Computed values

At the PBE0-D3(BJ) on r2SCAN+rVV10 geometries level, the reaction B-O + H2O → B-OH + H-O of one molecule with one B-O bond in borosilicate glass (BSG) with 4 B atoms per 15 Si atoms (Si₃₀B₈O₇₂ cell) (at one 1.37 Å bond picked as typical, with the attacked B bonded to 3 O, and the leaving O to 1 B and 1 Si at an angle of 130° to the bond) (remark: barely checked against measurements; the glass is a bond-switching model; probably about 0.2 eV too low, to judge by coupled cluster on molecules) shows a ΔE‡ (relative to the separated gas molecule and glass) of 0.87 eV.
According to optB88-vdW//r2SCAN+rVV10, the reaction O-H* + HfCp2Me2 → O-Hf(C5H5)Me2* + CpH (HfCp2Me2 = bis(cyclopentadienyl)dimethylhafnium) at a full inhibitor layer of bis(dimethylamino)dimethylsilane (bound by SiMe2(NMe2)2 + H* → SiC4H12N* + C2H7N; 1.7 per nm²), less one molecule per cell, on amorphous HfO₂ surface with an OH density of 6.7 nm⁻² (1.19 nm² cell) (remark: not checked against measurements; from a constrained structure, not a true saddle; one patch of a glass that a learned potential made) has an ETS relative to the separated reactants of 0.51 eV, an ETS − EIS, with the adsorbed state as initial state (IS) of 1.87 eV and a ΔE‡ shift of the TS level by the inhibitor (inhibited − uninhibited, best site on each) of 0.60 eV.
At the rev-vdW-DF2//r2SCAN+rVV10 level, the reaction HfCp(NMe2)3 → C11H22HfN3* + H* (by C-H scission; HfCp(NMe2)3 = (cyclopentadienyl)tris(dimethylamido)hafnium) on Ru(0001) with 1 ML of H in fcc hollow sites (1.01 nm² cell) (remark: r2SCAN+rVV10 missed its lab check on barriers) shows an ETS relative to the separated reactants of 0.35 eV.
According to rev-vdW-DF2//r2SCAN+rVV10, the reaction Ru(EtCp)2 → C14H17Ru* + H* (by C-H scission; Ru(EtCp)2 = bis(ethylcyclopentadienyl)ruthenium) at a full inhibitor layer of butanal (bound by butanal → C4H7O* + ½ H2; 4.0 per nm²) on bare W(110) (1.48 nm² cell) (remark: not checked against measurements) has an ETS relative to the separated reactants of 1.69 eV, an ETS − EIS, with the adsorbed state as initial state (IS) of 2.26 eV, a ΔE‡ shift of the TS level by the inhibitor (inhibited − uninhibited, best site on each) of 5.15 eV and a ΔEr for forming the adsorbed products from the non-interacting reactants of 0.99 eV.
According to r2SCAN+rVV10, the reaction Na-O + H2O → Na-OH + H-O of one molecule with one Na-O bond in glassy Na₂Si₂O₅ (mean over 3 typical bonds) (remark: barely checked against measurements; a learned potential made the glass; probably about 0.2 eV too low, to judge by coupled cluster on molecules; the search is unsure in glasses with a metal; many such bonds gave no path; at some sites the attacked bond doesn't fully break) has a ΔE‡ (relative to the separated gas molecule and glass) of 0.43 eV.
According to ωB97M-V//r2SCAN+rVV10, the reaction [C2H3O2]* + HfCp(NMe2)3 → NMe2* + [C2H3O2]Hf(C5H5)(NMe2)2 (HfCp(NMe2)3 = (cyclopentadienyl)tris(dimethylamido)hafnium) at a full inhibitor layer of acetic acid (bound by AcOH + OH* → C2H3O2* + H2O; 3.4 per nm²), less one molecule per cell, on amorphous SiO₂ surface with an OH density of 4.1 nm⁻² (1.45 nm² cell) (remark: not checked against measurements; an unconfirmed saddle; one patch of a glass that a learned potential made; the slab has a lower form) has an ETS relative to the separated reactants of 0.02 eV and an ETS − EIS, with the adsorbed state as initial state (IS) of 1.04 eV.
At the optB88-vdW//r2SCAN+rVV10 level, the reaction RuO4 → RuO3* + O* at a full inhibitor layer of pyrrole (bound by pyrrole → C4H4N* + ½ H2; 4.0 per nm²) on pristine Cu(111) (1.48 nm² cell) (remark: not checked against measurements; its electronic state is in doubt; the inhibitors move aside, over an unknown barrier) shows an ETS relative to the separated reactants of -1.34 eV, an ETS − EIS, with the adsorbed state as initial state (IS) of 1.18 eV and a ΔE‡ shift of the TS level by the inhibitor (inhibited − uninhibited, best site on each) of 0.56 eV.
According to rev-vdW-DF2//r2SCAN+rVV10, the reaction [C5H14NSi]* + HfCl4 → Cl* + [C5H14NSi]HfCl3* at a full inhibitor layer of (dimethylamino)trimethylsilane (bound by SiMe3(NMe2) → SiC5H14N* + ½ H2; 1.8 per nm²) on bare Pt(111) (1.67 nm² cell) (remark: not checked against measurements; the top may be a constrained point on the way into the layer) has an ETS relative to the separated reactants of -0.08 eV.
At the PBE0-D3(BJ) on r2SCAN+rVV10 geometries level, the reaction Zr-O + H2 → Zr-H + H-O of one molecule with one Zr-O bond in glassy ZrO₂ (at one 2.07 Å bond picked for a low transition state, with the attacked Zr bonded to 6 O, and the leaving O to 3 Zr at angles of 126° and 129° to the bond) (remark: barely checked against measurements; a learned potential made the glass; other bonds change too; probably about 0.2 eV too low, to judge by coupled cluster on molecules; the search is unsure in glasses with a metal; the attacked bond doesn't fully break; a higher saddle may lie on the way) shows a ΔE‡ (relative to the separated gas molecule and glass) of 0.85 eV and an activation energy Ea from the lowest-energy pre-reaction state at the bond of 0.41 eV.
At the optB88-vdW//r2SCAN+rVV10 level, the reaction [C3H6Cl2Si]H* + RuO4 → [C3H6Cl2Si]ORuO2(OH)* at a full inhibitor layer of trichloro(propyl)silane (bound by Si(nPr)Cl3 + H* → SiC3H7Cl2* + HCl; 2.6 per nm²) on amorphous Si₃N₄ with 4.3 NH₂ and 4.3 NH per 100 Å² of surface (1.16 nm² cell) (remark: not checked against measurements; its edge-sharing tetrahedra may be unusually reactive; one patch of a glass that a learned potential made; the slab has a lower form) shows an ETS relative to the separated reactants of 0.66 eV, an ETS − EIS, with the adsorbed state as initial state (IS) of 1.19 eV and a ΔEr for forming the adsorbed products from the non-interacting reactants of -0.77 eV.
According to rev-vdW-DF2//r2SCAN+rVV10, the reaction [C4H9S]* + HfCl4 → Cl* + [C4H9S]HfCl3 at a full inhibitor layer of butanethiol (bound by BuSH → C4H9S* + ½ H2; 5.6 per nm²), less one molecule per cell, on clean TiN(100) (1.78 nm² cell) (remark: not checked against measurements; from a constrained structure, not a true saddle; the constraint may raise the top; the products lie above the transition state; the reference layer relaxed to a lower form) has an ETS relative to the separated reactants of 0.79 eV.
According to rev-vdW-DF2//r2SCAN+rVV10, the reaction [CH3O3S]* + Mo(CO)6 → [CH3O3S]Mo(CO)5* + CO at a full inhibitor layer of methanesulfonic acid (bound by MeSO3H → CH3SO3* + ½ H2; 5.9 per nm²) on pristine Mo(110) (1.54 nm² cell) (remark: not checked against measurements) has an ETS relative to the separated reactants of 1.07 eV, an ETS − EIS, with the adsorbed state as initial state (IS) of 1.46 eV, a ΔEr for forming the adsorbed products from the non-interacting reactants of 0.32 eV and a reaction energy from the separated reactants to the separated products of 0.47 eV.
According to r2SCAN+rVV10, the reaction Si-O + NH3 → Si-NH2 + H-O of one molecule with one Si-O bond in amorphous SiO2 with one OH group to six Si (modelled as Si36O75H6) (at one 1.61 Å bond picked as typical, with the attacked Si bonded to 4 O, and the leaving O to 2 Si at an angle of 156° to the bond) (remark: barely checked against measurements; the glass is a bond-switching model; probably about 0.2 eV too low, to judge by coupled cluster on molecules) has a ΔE‡ (relative to the separated gas molecule and glass) of 1.48 eV and an activation energy Ea from the lowest-energy pre-reaction state at the bond of 1.84 eV.
According to r2SCAN on r2SCAN+rVV10 geometries, the reaction Si-CH3 + H2 → Si-H + CH4 of one molecule with one Si-CH3 bond in carbon-doped oxide (SiCOH) with two CH3 for every three Si (amorphous Si₂₇C₁₈O₄₅H₅₄ model) (mean over 3 typical bonds) (remark: barely checked against measurements; the glass is a bond-switching model; probably about 0.2 eV too low, to judge by coupled cluster on molecules) has a ΔE‡ (relative to the separated gas molecule and glass) of 3.06 eV and an activation energy Ea from the lowest-energy pre-reaction state at the bond of 3.07 eV.
At the r2SCAN+rVV10 level, the reaction Si-CH3 + HCl → Si-Cl + CH4 of one molecule with one Si-CH3 bond in carbon-doped oxide (SiCOH) with one CH3 per Si (amorphous Si₂₂C₂₂O₃₃H₆₆ model) (lowest found in a search over such bonds) (remark: barely checked against measurements; the glass is a bond-switching model; probably about 0.2 eV too low, to judge by coupled cluster on molecules) shows a ΔE‡ (relative to the separated gas molecule and glass) of 1.15 eV.
At the optB88-vdW//r2SCAN+rVV10 level, the reaction Ru(EtCp)* + H2 → RuH* + EtCpH on O-bound (ethylcyclopentadienyl)ruthenium fragment from the reaction of (EtCp)2Ru with surface O-H (byproduct EtCpH) on amorphous Ta₂O₅ having 4.7 OH per nm² (1.27 nm² cell) (remark: not checked against measurements; a lower path may exist; one patch of a glass that a learned potential made; the saddle covers only part of the step; the slab has a lower form) shows an ETS relative to the separated reactants of 0.88 eV.
According to rev-vdW-DF2//r2SCAN+rVV10, the reaction HfI4 → HfI3* + I* on bare cubic TaN(100), distorted (1.54 nm² cell) (remark: r2SCAN+rVV10 missed its lab check on barriers; a structure isn't fully relaxed; its electronic state is in doubt; the ideal slab's distortion is peculiar to this cell) has an ETS relative to the separated reactants of -3.34 eV.
At the r2SCAN on r2SCAN+rVV10 geometries level, the reaction Si-O + NH3 → Si-NH2 + H-O of one molecule with one Si-O bond in glassy Si₂N₂O (at one 1.63 Å bond picked for a low transition state, with the attacked Si bonded to 3 O and 1 N, and the leaving O to 2 Si at an angle of 122° to the bond) (remark: barely checked against measurements; a learned potential made the glass; probably about 0.2 eV too low, to judge by coupled cluster on molecules; the attacked bond doesn't fully break) shows a ΔE‡ (relative to the separated gas molecule and glass) of 0.75 eV and an activation energy Ea from the lowest-energy pre-reaction state at the bond of 1.45 eV.
At the rev-vdW-DF2 on r2SCAN+rVV10 geometries level, the reaction Al-O + NH3 → Al-NH2 + H-O of one molecule with one Al-O bond in amorphous Al2O3 (at one 1.83 Å bond picked for a low transition state, with the attacked Al bonded to 5 O, and the leaving O to 3 Al at angles of 118° and 148° to the bond) (remark: barely checked against measurements; a learned potential made the glass; other bonds change too; probably about 0.2 eV too low, to judge by coupled cluster on molecules; the search is unsure in glasses with a metal; includes a lasting rearrangement of the glass) shows a ΔE‡ (relative to the separated gas molecule and glass) of 0.46 eV.
At the rev-vdW-DF2 on r2SCAN+rVV10 geometries level, the reaction Si-N + H2 → Si-H + H-N of one molecule with one Si-N bond in amorphous SiBCN with 8% H (modelled as Si28B24N54C8H10) (lowest found in a search over such bonds) (remark: barely checked against measurements; the glass is a bond-switching model; this glass's gap and easiest reactions may be those of defects; probably about 0.2 eV too low, to judge by coupled cluster on molecules; the molecule may have easier ways to react) shows a ΔE‡ (relative to the separated gas molecule and glass) of 0.96 eV.
At the r2SCAN+rVV10 level, the reaction Al-O + NH3 → Al-NH2 + H-O of one molecule with one Al-O bond in amorphous Zr2Al2O7 (at one 1.78 Å bond picked as typical, with the attacked Al bonded to 5 O, and the leaving O to 2 Al and 1 Zr at angles of 95° and 136° to the bond) (remark: barely checked against measurements; a learned potential made the glass; other bonds change too; probably about 0.2 eV too low, to judge by coupled cluster on molecules; the search is unsure in glasses with a metal; the attacked bond doesn't fully break; includes a lasting rearrangement of the glass) shows a ΔE‡ (relative to the separated gas molecule and glass) of 2.64 eV.
At the PBE0-D3(BJ) on r2SCAN+rVV10 geometries level, the reaction Si-Si + H2 → Si-H + H-Si of one molecule with one Si-Si bond in hydrogenated amorphous silicon, with 10% H (modelled as H12Si108) (at one 2.33 Å bond picked as typical, with the attacked Si bonded to 4 Si, and the leaving Si to 4 Si at angles of 89°, 111° and 134° to the bond) (remark: barely checked against measurements; a learned potential made the glass; other bonds change too; some cells of the glass have a lower form; probably about 0.2 eV too low, to judge by coupled cluster on molecules) shows a ΔE‡ (relative to the separated gas molecule and glass) of 1.79 eV.
At the ωB97M-V//r2SCAN+rVV10 with a CCSD(T) cluster correction level, the reaction Si-H* + Si2H6 → Si-SiH2(SiH3)* + H2 on Si(110) surface with each topmost Si atom capped by one hydrogen atom (1.25 nm² cell) (remark: r2SCAN+rVV10 missed its lab check on barriers) shows an ETS relative to the separated reactants of 2.62 eV.